First-principles data

According to r2SCAN meta-GGA, K4 Np1 O8 Pu3 (R3̄m) has a distance between the nearest plutonium and oxygen atoms of 2.38 Å, a distance between the nearest neptunium and oxygen atoms of 2.40 Å and a distance between the nearest potassium and oxygen atoms of 2.82 Å.

At the r2SCAN meta-GGA level, C1 O7 Sc2 Si1 (P1̄) shows a Bader volume averaged over Sc sites of 8.5 Å3, a Bader volume averaged over Si sites of 2.8 Å3, a Bader volume averaged over C sites of 2.6 Å3 and a Bader volume averaged over O sites of 12.7 Å3.

According to r2SCAN meta-GGA, Fe2 Ra1 S4 (I4/m) has an electric field gradient Vzz at Ra of 13.6 ×10²¹ V/m², an asymmetry parameter of the electric field gradient at Ra of 0.00, an electric field gradient Vzz at Fe of -2.41 ×10²¹ V/m², an asymmetry parameter of the electric field gradient at Fe of 0.00, an electric field gradient Vzz at S of -4.90 ×10²¹ V/m² and an asymmetry parameter of the electric field gradient at S of 0.18.

According to r2SCAN+rVV10, Ac2 Cs3 Pa1 Te6 (C2/m) has a formation energy per atom of -1.6 eV per atom.

According to HSE06 hybrid DFT, C₅H₄NI (Fdd2) has a calculated E_gap of 4.6 eV.

At the r2SCAN meta-GGA level, Ca2AgGa2 (P4/mbm) shows a σ_abs/V for a small spherical nanoparticle in water at λ = 400–700 nm of 32 μm²/μm³ and a σ_abs/V for a small spherical nanoparticle in water at λ = 700–1350 nm of 4.4 μm²/μm³.

At the r2SCAN+rVV10 level, H1 Li3 O4 S1 (P2₁/m) shows a formation energy per atom of -1.9 eV per atom.

At the r2SCAN meta-GGA level, Sc1 Sn1 Y1 (P4/nmm) shows a σ_abs/V for a small spherical nanoparticle in water at λ = 400–700 nm of 19 μm²/μm³ and a σ_abs/V for a small spherical nanoparticle in water at λ = 700–1350 nm of 4.6 μm²/μm³.